Simulation summary

| Crystal | System | Theory | Remark | Result |
|---|---|---|---|---|
| amorphous HfO$_{2}$ with 6.7 OH per 100 Å² of surface | (cyclopentadienyl)tris(dimethylamido)hafnium adsorbed on a full inhibitor layer of butanethiol (bound by BuSH + OH* → C4H9S* + H2O; 3.3 per nm²), less one molecule per cell,, surface cell area 1.19 nm², p = 10 Pa | transition-state theory on optB88-vdW//r²SCAN+rVV10 | not checked against measurements; one patch of a glass that a learned potential made; with estimated vibrations | common logarithm of the fraction of sites occupied by the intact molecule at equilibrium at 250 °C, disregarding reactions -5.7 |
| HN(CH$_{3}$)$_{2}$* dissociation to N(CH$_{3}$)$_{2}$* + H* at the (110) surface of tungsten | - | r²SCAN+rVV10//rev-vdW-DF2 | the same calculation in rev-vdW-DF2 missed its lab check | intrinsic activation energy of the surface step, from the adsorbed reactant 0.85 eV; transition-state energy relative to the gas-phase reactant -0.72 eV |
| 4H-silicon carbide | (C$_{Si}$ + V$_{Si}$) complex, 4H polytype, charge -1, spin 3/2, on the hexagonal site of Si and the quasi-cubic site of Si, about Cs symmetry, nucleus: C with 3 Si at 1.83 Å, 3.63 Å from the atom with the most spin | hybrid DFT (HSE06) | - | principal ¹³C hyperfine coupling constant of smallest magnitude 31.0 MHz; intermediate-magnitude principal value of the ¹³C hyperfine tensor 31.1 MHz; A(¹³C) principal value (largest in magnitude) 77.9 MHz; core contribution to A$_{iso}$(¹³C) -17.6 MHz |
| bare NiSi(010), in the setting Pnma, whose b is the shortest axis | Si atom (in Cl4Si2; bonded to 2 Cl and Si, and to Ni of the surface) of reacted Si2Cl6 (split into Cl4Si2 (on Ni and Si) and 2 × Cl (on Si)), coverage 0.89 per nm² | RPBE ΔSCF on r²SCAN+rVV10 geometries | not checked against measurements; the thin slab distorts; the surface is metastable, as it has a lower form; other products may be lower | Si 2p3/2 binding energy shift with respect to Si bound to 3 Cl and another Si in gaseous Si$_{2}$Cl$_{6}$ (adsorbate-free surface's work function added) -3.73 eV |
| low-density amorphous structure of InGaZnO$_{4}$ at 5.53 grams per cubic centimetre | O atom (bonded to 1 In, 1 Ga and 2 Zn; 3.22 Å from the defect) at an O vacancy (charge 0; the missing O was bonded to 2 In and 1 Ga; nearest metals In at 1.5 Å, In at 2.0 Å, Ga at 2.9 Å, Ga at 3.2 Å and In at 3.2 Å) | DFT (r2SCAN) | such values missed their lab check; a learned potential made the glass | NQCC C_Q for ¹⁷O -2.82 MHz; EFG asymmetry parameter η 0.62 |
| diamond-cubic Ge (Fd-3m) with 3.12% of its atoms replaced by Sn (1.4×10²¹ cm⁻³) | periodic charge-neutral doping, pristine r2SCAN lattice constants, SOC not included, using the L-valley conduction band edge | HSE06 on r²SCAN geometries | not checked against measurements | CB velocity ratio (doped/undoped, corrected for zone folding, at the E$_{F}$ expected for 1 e⁻ per dopant) 1; unfolded CB spectral weight at E$_{F}$ assuming 1 e⁻ per dopant 98 %; tin admixture in the conduction band at the level reached if each dopant gave one electron 2.9 %; contribution of the replaced host atom to the conduction band before doping, at the Fermi level for one electron per dopant 3.1 % |
| isolated neutral N–Lu diatomic system | putative electronic ground state | scalar-relativistic r²SCAN | - | energy of the second-lowest electron configuration found relative to the lowest at r = 0.5 Å 0.07 eV; energy of the second-lowest electron configuration found relative to the lowest at r = 0.7 Å 0.41 eV; energy of the second-lowest electron configuration found relative to the lowest at r = 0.8 Å 0.16 eV; energy of the second-lowest electron configuration found relative to the lowest at r = 0.9 Å 0.56 eV; energy of the second-lowest electron configuration found relative to the lowest at r = 1 Å 0.16 eV; energy of the second-lowest electron configuration found relative to the lowest at r = 1.1 Å 0.04 eV |
| 4H-SiC (P63mc) at a substitutional As doping level of 3.8×10²⁰/cm³ (0.781% of Si lattice sites) | periodic array of neutral dopants, site beside 4 C (quasi-cubic), at the undoped r2SCAN lattice, site symmetry 3m | DFT (r2SCAN) | not checked against measurements; another form is close in energy, and other methods may prefer it | spin-orbit correction to the Fermi energy measured from the conduction band minimum of the undoped host with rigid bands at the same electron density 0.000 eV |